Computed values

wurtzite zinc oxide in P6₃mc, Ag(Zn)–V(Zn), net spin 1 μB at charge 0 and 0 μB at charge -1 | DD-r2SCAN (remark: a lower electronic state was found; such values missed their lab check) | Franck–Condon shift dFC in charge state 0, from the geometry of charge state -1: 0.81 eV | electron–phonon coupling strength (Huang–Rhys factor) in charge state 0, from the geometry of charge state -1: 24 | energy of the effective phonon mode at charge 0, 1D configuration coordinate for the 0/-1 transition: 28 meV | Franck–Condon shift dFC in charge state -1, from the geometry of charge state 0: 0.98 eV | electron–phonon coupling strength (Huang–Rhys factor) in charge state -1, from the geometry of charge state 0: 25 | energy of the effective phonon mode at charge -1, 1D configuration coordinate for the 0/-1 transition: 35 meV
B1 magnesium oxide, N(O) center, net spin 1 μB at charge +2 and 2 μB at charge +1 | r²SCAN (remark: one charge is never the lowest (negative U); a lower electronic state was found; one charge would lose its carrier to a band; from an extrapolated curve; such values missed their lab check) | Franck–Condon shift dFC in charge state +2, from the geometry of charge state +1: 2.42 eV
HfZrO4 in Pc, Si on Hf's site next to a vacancy of O, on the O site with 2 Hf + 1 Zr neighbours at a mean 2.11 Å, net spin 1 μB at charge +1 and 0 μB at charge 0, in a metastable form at charge +1 | HSE (remark: it has rearranged away from the named sites; one charge is never the lowest (negative U); such values missed their lab check) | Franck–Condon shift dFC in charge state +1, from the geometry of charge state 0: 1.41 eV | electron–phonon coupling strength (Huang–Rhys factor) in charge state +1, from the geometry of charge state 0: 44 | energy of the effective phonon mode at charge +1, 1D configuration coordinate for the +1/0 transition: 28 meV | Franck–Condon shift dFC in charge state 0, from the geometry of charge state +1: 1.50 eV | electron–phonon coupling strength (Huang–Rhys factor) in charge state 0, from the geometry of charge state +1: 40 | energy of the effective phonon mode at charge 0, 1D configuration coordinate for the +1/0 transition: 33 meV
4H-silicon carbide in P6₃mc, P(C)–Cᵢ, on the hexagonal site of C, net spin 0 μB at charge +1 and 1 μB at charge 0 | HISS (remark: may be a broken-symmetry spin state; it has rearranged away from the named sites; such values missed their lab check) | Franck–Condon shift dFC in charge state +1, from the geometry of charge state 0: 1.52 eV | Franck–Condon shift dFC in charge state 0, from the geometry of charge state +1: 0.60 eV
α-quartz silica in P3₂21, C(O)–Liᵢ, net spin 1 μB at charge 0 and 0 μB at charge -1 | r²SCAN (remark: such values missed their lab check) | Franck–Condon shift dFC in charge state 0, from the geometry of charge state -1: 1.16 eV | electron–phonon coupling strength (Huang–Rhys factor) in charge state 0, from the geometry of charge state -1: 22 | energy of the effective phonon mode at charge 0, 1D configuration coordinate for the 0/-1 transition: 43 meV | Franck–Condon shift dFC in charge state -1, from the geometry of charge state 0: 1.20 eV | electron–phonon coupling strength (Huang–Rhys factor) in charge state -1, from the geometry of charge state 0: 21 | energy of the effective phonon mode at charge -1, 1D configuration coordinate for the 0/-1 transition: 47 meV
alpha-Al2O3 in R-3c, interstitial Ta, net spin 2 μB at charge +1 and 1 μB at charge 0 | HISS (remark: such values missed their lab check) | Franck–Condon shift dFC in charge state +1, from the geometry of charge state 0: 1.88 eV | electron–phonon coupling strength (Huang–Rhys factor) in charge state +1, from the geometry of charge state 0: 49 | energy of the effective phonon mode at charge +1, 1D configuration coordinate for the +1/0 transition: 33 meV | Franck–Condon shift dFC in charge state 0, from the geometry of charge state +1: 1.31 eV | electron–phonon coupling strength (Huang–Rhys factor) in charge state 0, from the geometry of charge state +1: 31 | energy of the effective phonon mode at charge 0, 1D configuration coordinate for the +1/0 transition: 34 meV
diamond cubic silicon, Zn(Si)–Crᵢ, net spin 3 μB at charge +1 and 4 μB at charge 0 | HSE (remark: such values missed their lab check) | Franck–Condon shift dFC in charge state +1, from the geometry of charge state 0: 0.10 eV | electron–phonon coupling strength (Huang–Rhys factor) in charge state +1, from the geometry of charge state 0: 4.7 | energy of the effective phonon mode at charge +1, 1D configuration coordinate for the +1/0 transition: 21 meV | Franck–Condon shift dFC in charge state 0, from the geometry of charge state +1: 0.10 eV | electron–phonon coupling strength (Huang–Rhys factor) in charge state 0, from the geometry of charge state +1: 4.6 | energy of the effective phonon mode at charge 0, 1D configuration coordinate for the +1/0 transition: 22 meV
β-gallium oxide, Hᵢ–Oᵢ, net spin 0 μB at charge +1 and 1 μB at charge 0 | r²SCAN (remark: a lower electronic state was found; one charge is never the lowest (negative U); from an extrapolated curve; such values missed their lab check) | Franck–Condon shift dFC in charge state 0, from the geometry of charge state +1: 4.84 eV
monoclinic hafnium oxide in P2₁/c, Al(Hf)–V(O), on the O site with 3 Hf neighbours at a mean 2.08 Å, net spin 1 μB at charge 0 and 0 μB at charge -1, in a metastable form at charge -1 | HISS (remark: such values missed their lab check) | Franck–Condon shift dFC in charge state 0, from the geometry of charge state -1: 1.12 eV | electron–phonon coupling strength (Huang–Rhys factor) in charge state 0, from the geometry of charge state -1: 34 | energy of the effective phonon mode at charge 0, 1D configuration coordinate for the 0/-1 transition: 27 meV | Franck–Condon shift dFC in charge state -1, from the geometry of charge state 0: 0.99 eV | electron–phonon coupling strength (Huang–Rhys factor) in charge state -1, from the geometry of charge state 0: 31 | energy of the effective phonon mode at charge -1, 1D configuration coordinate for the 0/-1 transition: 25 meV
cubic yttrium oxide, Ge(Y) center, on the Y site with 6 O neighbours at a mean 2.28 Å, net spin 0 μB at charge -1 and 1 μB at charge -2, in a metastable form at charge -1 | DD-r2SCAN (remark: such values missed their lab check) | Franck–Condon shift dFC in charge state -1, from the geometry of charge state -2: 1.52 eV | Franck–Condon shift dFC in charge state -2, from the geometry of charge state -1: 1.68 eV
w-aluminum nitride, Au(Al) center, net spin 2 μB at charge 0 and 1 μB at charge -1 | DD-r2SCAN (remark: such values missed their lab check) | Franck–Condon shift dFC in charge state 0, from the geometry of charge state -1: 0.55 eV | electron–phonon coupling strength (Huang–Rhys factor) in charge state 0, from the geometry of charge state -1: 15 | energy of the effective phonon mode at charge 0, 1D configuration coordinate for the 0/-1 transition: 27 meV | Franck–Condon shift dFC in charge state -1, from the geometry of charge state 0: 0.58 eV | electron–phonon coupling strength (Huang–Rhys factor) in charge state -1, from the geometry of charge state 0: 15 | energy of the effective phonon mode at charge -1, 1D configuration coordinate for the 0/-1 transition: 29 meV